calcium–lutetium neutral-atom pair in isolation, lowest electronic state found, classical scattering, repulsive part of the potential, vs. center-of-mass energy by scalar-relativistic LDA (remark: not checked against measurements) => transport cross section at 100 eV 4.18 Å², transport cross section at 300 eV 2.57 Å², transport cross section at 1000 eV 1.40 Å², transport cross section at 3000 eV 0.737 Å²
amorphous AlN, one Ne atom, at one cell's lowest site, centred 2.05 Å from the nearest atom of the undisturbed glass, closest contact Ne to N 2.55 Å, at rest by r²SCAN+rVV10 (remark: a learned potential made the glass; bonds of the glass change) => highest harmonic frequency of the guest (host atoms fixed) 260 cm⁻¹, ω_harm of the guest (2nd highest mode, fixed host) 190 cm⁻¹, rigid-host harmonic frequency ω of guest mode 3 (in descending order of frequency) 150 cm⁻¹
ClF3 on Si(111) terminated by one H atom per surface Si atom, coverage 0.87 per nm², reacted: split into FCl (unbound) and 2 × F (on Si), 2 Cl-F bonds opened by rev-vdW-DF2//r²SCAN+rVV10 (remark: not checked against measurements; other products may be lower) => reaction energy for chemisorption from the gas, with reaction at the surface (negative = exothermic) -5.79 eV
Σ33(225)[1-10] symmetric tilt GB in fcc Ir by DFT (r2SCAN) => distance from the center of the largest interstitial hole to the nearest nucleus 2.16 angstrom
bare bixbyite In2O3(111), surface O atom (bonded to 3 In; 0.5 Å below the surface's top heavy atom; one of 6 alike) by r²SCAN on r²SCAN+rVV10 geometries => ground-state Bader charge of O -1.21 e, net Bader charge of the core-ionized oxygen atom, core-hole charge included -0.77 e
polar Pca2₁ phase of Hf0.5Zr0.5O2 with 3.12 cat.% Al and F on 1.56% of anion sites, zero stress, single Zr16Hf15AlO63F SQS cell, homogeneous polarization switching with polar and spacer layers interchanged by r²SCAN+rVV10 (remark: not checked against measurements) => energy difference between the reversed and initial states at fixed dopant positions 15.3 meV per formula unit, switched charge density along c divided by two (Ps) 49.6 μC/cm²
SiO2 layer on Si(110), Si dangling bond (backed by three Si, a centre of the Pb family) near the interface, 0.8 Å into the Si from interface 2, total charge 0, reaction: Si• + H2 → Si-H + H by DFT (r2SCAN) (remark: one path at one site in one model; the released atom ends up bonded, not free; the same calculation in HSE06 missed its lab check) => ΔE‡ (forward) 0.98 eV, back-reaction barrier, Eb,rev 0.31 eV, EFS − EIS 0.67 eV
bixbyite yttrium(III) oxide, vacancy on the O sublattice, charge -1, spin 1/2, about C1 symmetry, nucleus: Y with 5 O at 2.23 to 2.33 Å, 3.55 Å from the atom with the most spin by DD-PBE0 on HSE06 geometries => Voronoi spin population of the atom -0.027 electrons
β-trisilicon tetranitride, As substitutional on N, direction-averaged, off-center As_N⁰ on 6h, n_def = 1×10^20 cm^-3 by HSE06 (partly with r²SCAN force constants) + T-matrix and Boltzmann transport (remark: the same calculation in r2SCAN missed its lab check; may not be converged in the phonon mesh; this method makes the pure crystal's conductivity far too high) => κL (300 K, defect mass perturbation only) 99.7 W m⁻¹ K⁻¹, κL (300 K, defect IFC perturbation only) 110 W m⁻¹ K⁻¹
gaseous HfCl(NMe2), name: chloro(dimethylamido)hafnium by CCSD(T)//ωB97X-D3(BJ) (remark: not checked against measurements; the spin-orbit correction may lower a closed shell slightly too much) => vertical ionization energy 6.97 eV, ionization energy (adiabatic) 6.71 eV, vertical electron affinity (VEA) 0.37 eV, electron affinity (adiabatic) 0.54 eV
amorphous InGaZnO4 of low density (5.24 g/cm³), H atom (of a hydroxyl; nearest O at 0.974 and 2.39 Å; its O has Ga at 1.94 Å (which has 4 O), Zn at 2.11 Å (4 O), In at 2.24 Å (6 O)) at interstitial H (charge +1; as a hydroxyl; nearest metals Ga at 2.3 Å, Zn at 2.6 Å, In at 2.6 Å, Zn at 3.1 Å and Zn at 3.4 Å) by DFT (r2SCAN) (remark: such values missed their lab check, which had only other elements; a learned potential made the glass) => ²H C_Q 0.274 MHz, EFG asymmetry parameter η 0.07
bare (110) surface of rutile TiO2, Cl atom (in Cl3Hf; bonded to Hf) of the adsorbed product of the step HfCl4 → HfCl3* + Cl*, coverage = 0.87/nm2 by HSE06 ΔSCF on r²SCAN+rVV10 geometries (remark: its lab check passed, but had no case like this; the product may have lower forms) => EB(Cl 2p3/2) (adsorbate-free surface E_vac = 0, calibrated to one experimental line) 204.38 eV
B20 rhodium monosilicide [P2_13, No. 198] by r²SCAN+SOC + Boltzmann transport (remark: the same calculation in r2SCAN missed its lab check) => electron mean free path at 295 K, ρλ/ρph 12.0 nm, λe (current-weighted, T = 295 K) 16.2 nm
[Cr(HO2)2(H2O)4]⁺ in aqueous solution, octahedral, quartet, ligand bound by 2 O, protonated at O ×2; ligand, in any protonation state: peroxide by ωB97M-V/SMD//B3LYP-D4 with no outer waters => HOMO eigenvalue -9.669 eV, LUMO eigenvalue (state may have diffuse character) 0.468 eV, ΔE_solv (continuum model) -394.3 kJ/mol, molecular dipole moment referenced to the center of mass 10.75 D
Mo [Im-3m], (523) surface, unreconstructed, vicinal to (211) by LDA on rescaled PBEsol geometries (remark: not checked against measurements) => electron work function 4.45 eV [observed: Mo (bcc, Im-3m): work function 4.4 eV (polycrystal)]
monoclinic HfO2 [P21/c], vanadium (V, which isn't a vacancy) on Hf's site, net spin 1 μB at charge 0 and 2 μB at charge -1 by HISS (remark: the host also self-traps holes; from an extrapolated curve; such barriers missed their lab check, and real ones can be far lower) => classical barrier for hole capture at charge state -1 (configuration-coordinate diagram) 0.52 eV
α-gallium mononitride, antisite Ga on the N sublattice, spin-polarized, total moment 1 μB at charge state +3 and 2 μB at charge state +2, not the lowest-energy structure but a metastable one at charge state +2 by hybrid DFT (HSE06) (remark: one charge is never the lowest (negative U)) => (3+/2+) CTL above the VBM 1.05 eV, (3+/2+) CTL below the CBM 2.16 eV
4H-carborundum [P6_3mc, No. 186], defect pair of a native C interstitial and a P substitutional on C, 4H polytype, charge -1, on the C site with 4 Si at 1.88 to 1.90 Å, atom: Si with 3 C at 1.79 to 1.87 Å and 1 P at 2.16 Å, 2.2 Å from the defect by DFT (r2SCAN) => ground-state Bader charge of Si 2.68 e, Bader charge difference Δq of Si (defective minus pristine crystal) -0.05 e
bare Cu(111) surface, reaction HfCl4 → HfCl3* + Cl* at a full inhibitor layer of acetylacetone (enol) (bound by Hacac → C5H7O2* + ½ H2; 2.7 per nm²), surface cell area 1.48 nm², p = 10 Pa by transition-state theory on r²SCAN+rVV10 (remark: not checked against measurements; the inhibitors move aside, over an unknown barrier; with estimated vibrations) => Arrhenius activation energy of the reaction from the adsorbed state at 250 °C 0.21 eV, log10 of the attempt frequency for reaction from the adsorbed state in s⁻¹ at 250 °C 13.1, base-10 logarithm of the unimolecular rate constant from the adsorbed state in s⁻¹ at 250 °C 11.1, log10(k_−1/s⁻¹) for the reverse step at 250 °C 4.7, log10 of the reaction probability at 250 °C 0.0
aqueous oxidation of the Si-H bond of Si(SiH3)(NH2)(OH)-H (a cluster model of silicon with nitrogen) by peracetic acid, reactants plus 3 explicit H2O, etchant conc. 1 M, multistep oxidative route by PBE0-D3(BJ)/SMD//B3LYP-D4 (remark: this method missed its lab check) => complexation free energy at 25 °C (reactant complex minus separated reactants) 20.6 kJ/mol, ΔG_TS1 relative to the sum of the isolated reactants (Si–O bond making, T = 25 °C) 34.7 kJ/mol, Gibbs free energy of the intermediate (adduct) relative to the separated reactants at 25 °C -8.4 kJ/mol, free energy of the second transition state (formation of the H-O bond with cleavage of the Si-H and O-O bonds) with respect to the isolated reactants at 25 °C 27.1 kJ/mol, Gibbs free energy of the product complex relative to the separated reactants at 25 °C -454.3 kJ/mol
Pca2₁ ZrO2 with 6.25% Sc on cation sites, compensated by vacancies on 1.56% of O sites, (111) layer strained biaxially by -2%, random alloy modelled by a single Zr30Sc2O63 SQS, no domain walls, long axis as 1 and polarization direction as 3, fluorite taken as the nonpolar reference by r²SCAN+rVV10 => frozen-ion piezoelectric stress coefficient e33 0.63 C m⁻², internal-strain contribution to the piezoelectric constant e33 -2.52 C m⁻², clamped-ion elastic modulus C33 440 GPa
aluminium [Fm-3m, No. 225], Si-F complex (substitutional Si and off-center substitutional F on two Al sites), separated by 3.27 Å, their lattice sites by 3.99 Å, 2 host atoms adjacent to both, 3 Al around F, 108-site supercell by DFT (r2SCAN) => d_min(F-Al) 1.93 angstrom, offset Δr(F) from the lattice site 1.56 angstrom
gas-phase protolysis Ni(CH2CHCH2)Cp + N2H4 → Ni(CH2CHCH2)(NH2NH) + CpH by PW6B95-D3(BJ)//ωB97X-D3(BJ) (remark: the same calculation in ωB97M-V missed its lab check on transition metals' reaction enthalpies) => H(products) − H(reactants) at 298 K 83.5 kJ/mol
Hf0.5Zr0.5O2 (Pca2₁) doped with Si at 6.25% of the cation sublattice, unstressed, one Hf15Zr15Si2O64 SQS, uniform polarization inversion, polar → tetragonal → reversed polar by DFT (r2SCAN) (remark: the same calculation in r2SCAN+rVV10 missed its lab check; the tetragonal structure is distorted; real films switch at far lower fields) => intrinsic Ec from the steepest slope of the path (forward) 19.7 MV/cm, intrinsic coercive field for backward switching, from the steepest slope of the energy path 9.4 MV/cm
amorphous In-Ga-O with In:Ga = 1:1, Ga atom (neighbours O at 1.82, 1.84, 1.86 and 2.19 Å; nearest metal Ga at 2.90 Å; 2.09 Å from the defect) at an O vacancy (charge +1; the missing O was bonded to 3 Ga; nearest metals Ga at 1.9 Å, Ga at 2.1 Å, Ga at 2.3 Å, Ga at 3.3 Å and In at 3.4 Å) by DFT (r2SCAN) (remark: not checked against measurements; a learned potential made the glass; the structure isn't a minimum in HSE06; it may ionize in a larger cell; this method's Ga and In couplings were 30 to 70% too small in two measured radicals; the isotropic part lacks core polarization; this form is never the stable one in HSE06) => Ga-69 isotropic HFCC 288 MHz, ⁶⁹Ga hyperfine tensor principal component with the smallest absolute value 273 MHz, ⁶⁹Ga hyperfine tensor eigenvalue of second-largest magnitude 274 MHz, largest-magnitude ⁶⁹Ga A-tensor principal component 315 MHz
the gas-phase ligand exchange MoF6 + SiH2Cl2 → MoClF5 + SiH2ClF by PBE0-D3(BJ)//ωB97X-D3(BJ) (remark: not checked against measurements) => enthalpy barrier at 298 K with respect to the free reactants on the singlet potential energy surface 104.2 kJ/mol
monoclinic (P21/c) HfO2 with Nd on 6.25% of the cation sites and compensating vacancies on 1.56% of the O sites, clamped to the polar phase's (001) plane at -2% biaxial strain, in its own lowest orientation, one quasi-random Hf30Nd2O63 cell by DFT (LDA) (remark: not checked against measurements) => direction-averaged clamped-strain static permittivity 17.1, static εzz at fixed strain, z along the film normal, the long axis along z and the twofold axis normal to z 14.8, mean optical dielectric constant 5.01, lowest principal low-frequency permittivity at constant strain, electronic plus ionic 14.6, middle principal static relative permittivity at fixed strain 17.8, largest principal static εr at constant strain 19.0
amorphous In-Zn-O with In:Zn = 1:2, O atom (bonded to 2 In and 2 Zn at 2.02 to 2.14 Å), pristine, quenched model 1 by HSE06 on r²SCAN geometries (remark: such values missed their lab check; a learned potential made the glass) => ¹⁷O NMR quadrupolar coupling parameter C_Q -2.04 MHz
outward diffusion of H at the Rh(111) surface, the most weakly bound atom of an adsorbed layer of 10.6 H atoms/nm² (6 per cell), with the others left on the surface, from its most stable site up to 2.15 Å deep to that on the surface by RPBE on rescaled rev-vdW-DF2 geometries (remark: not checked against measurements) => overall activation barrier Ea (not ZPE-corrected) 0.11 eV
aqueous equilibrium [NbO(OH)4(H2O)]⁻ + C3H4O4 ⇌ [NbO(C3H2O4)(OH)2(H2O)]⁻ + 2 H2O, ligand, in any protonation state: malonate by PBE0-D3(BJ)/SMD//B3LYP-D4 with no outer waters (remark: not checked against measurements, and ωB97M-V/SMD's mean absolute error on binding constants is 8.1 log units) => log10(Keq) at T = 25 °C 13.7
gaseous P(OEt)⁻, doublet, anion of: ethoxophosphorus by ωB97X-D3(BJ) => Hirshfeld charge of the phosphorus atom -0.62 e, Hirshfeld charge of the OEt ligand -0.39 e, Hirshfeld spin population on the P atom 0.86, Hirshfeld spin on the OEt group 0.14
bare TiN(100), ordered monolayer of the phosphonic acid C12H27O3P (R-PO(OH)2 → RPO3H* + ½ H2, R = dodecyl), 3.74 molecules per nm², 1 per cell by rev-vdW-DF2 (remark: not checked against measurements) => reaction energy per molecule relative to the uncoated surface and gas-phase molecules (negative = favorable) -3.90 eV, SAM formation energy per area vs the unfunctionalized surface and gas-phase precursor (favorable when negative) -14.6 eV/nm², work function of the unfunctionalized surface 3.20 eV